First-principles data

clinopyroxene magnesium metagermanate (001) (C2/c, #15), 7.6 Å thick film
functional: GGA-PBE
ionization potential (IP): 6.39 eV

As3NSi3 (0001) (P6_3/m, #176), 7.7 Å thick film
functional: PBEsol+D3(BJ)
ionization potential (IP): 4.72 eV

BiSbSe3, neutral V_Se defect (next to 3 Bi and 3 Sb) in a sheet, calculated in a cell of 35 atoms
functional: PBE0@PBE
remark: doubtful
ionization potential (IP): 6.02 eV

Cl2KTl (10-10) (P-3m1, #164), 15.0 Å thick film
functional: GGA-PBEsol
ionization potential (IP): 6.09 eV

rock-salt caesium chloride (110) (Fm-3m, #225), 17.5 Å thick film
functional: HSE06+D3(BJ)
ionization potential (IP): 6.41 eV
measured: CsCl (Pm-3m): ionisation energy = 7.71 eV (photoelectric threshold)

lithium niobite (LiNbO2), (11-20) surface, 7.2 Å thick film
functional: GGA-PBE
ionization potential (IP): 3.00 eV

GeSSnTe (010) (Cm, #8), 4.2 Å thick film
functional: HSE06@PBE
ionization potential (IP): 5.26 eV

Sn2SSe3 (P-3m1), sheet, 2 layers
functional: RPBE+D3
ionization potential (IP): 5.96 eV

In2AlPAs2 (P3m1), (11-20) surface, 6.3 Å film
functional: GGA-PBE
ionization potential (IP): 5.17 eV

Br4CdHg, freestanding sheet
functional: GGA-PBEsol
ionization potential (IP): 7.11 eV

MgO5Zn4 (100) (I-4, #82), 7.2 Å thick film
functional: GGA-PBEsol
ionization potential (IP): 6.01 eV

AlGaP2 (11-20) (R3m, #160), 5.8 Å thick film
functional: HSE06@PBE
ionization potential (IP): 6.04 eV

Mo3SSe7W (Cm, #8), freestanding sheet, 2-layer-thick film
functional: r2SCAN+D3(BJ)
remark: doubtful
ionization potential (IP): 5.40 eV

Mo2SSe3 (P2/m, #10), freestanding sheet, 1 ML
functional: HSE06@PBE
remark: doubtful
ionization potential (IP): 5.38 eV

AsIn3NSb (11-20) (P3m1, #156), 6.3 Å thick film
functional: GGA-PBEsol
ionization potential (IP): 4.83 eV

BiInSe3 (C2/m, #12), freestanding sheet, 1 ML
functional: LDA
ionization potential (IP): 5.73 eV

gallium monophosphide (GaP) (R-3m, #166), (11-20) surface, 7.8 Å thick film
functional: PBE0@PBE
ionization potential (IP): 5.85 eV
measured: GaP (F-43m): ionisation energy = 6 eV (approximate)

CdMgS2 (11-20) (P3m1, #156), 6.1 Å thick film
functional: r2SCAN+rVV10
ionization potential (IP): 6.44 eV

IInTe, Sb_Te defect in a sheet, 25% Sb doping
functional: r²SCAN
remark: doubtful: the cell isn't fully relaxed
ionization potential (IP): 5.80 eV

scandium orthoaluminate (ScAlO3) (R3c, #161), (11-20) surface, 10.1 Å thick film
functional: GGA-PBE
ionization potential (IP): 6.54 eV

AlAsInSb (11-20) (P3m1, #156), 6.6 Å thick film
functional: GGA-PBE
ionization potential (IP): 5.08 eV

zirconium(IV) oxide (ZrO2), (100) slab, ~10 Å thick, outermost O replaced by S
functional: HSE06@PBE
ionization potential (IP): 7.18 eV

alpha-KHF2 (I4/mcm), (100) surface, 5.5 Å film
functional: r²SCAN
ionization potential (IP): 8.89 eV

AlGaO3 (11-20) (R3c, #161), 4.9 Å thick film
functional: LDA
ionization potential (IP): 7.11 eV

alpha-NaAlO2 (R-3m), (11-20) surface, 8.6 Å film
functional: HSE
ionization potential (IP): 6.13 eV

GeSi2Sn (11-20) (P3m1, #156), 6.2-Å-thick slab passivated with hydrogen
functional: r²SCAN
ionization potential (IP): 5.25 eV

rhombohedral diindium trioxide (0001), 4.9 Å thick film
functional: GGA-PBE
ionization potential (IP): 5.58 eV
measured: In2O3 (Ia-3): ionisation energy = 8.15 eV

Al6C3S2Se, (10-10) slab, ~10 Å thick ({11-20} of the parent hexagonal lattice), outermost Al replaced by In
functional: HSE06@PBE
ionization potential (IP): 5.03 eV

WSSe (R3m), sheet, 2 layers
functional: PBE+D3(BJ)
remark: doubtful
ionization potential (IP): 4.34 eV

Sn3ZnO4 (Pmm2), sheet, 2 layers
functional: HSE06@PBE
remark: doubtful
ionization potential (IP): 5.13 eV

Sb3GaS4Te2, sheet
functional: HSE
remark: doubtful
ionization potential (IP): 5.30 eV

GeSi (001) (Pnma, #62), 3.4-Å-thick slab passivated with hydrogen
functional: GGA-PBE
ionization potential (IP): 4.84 eV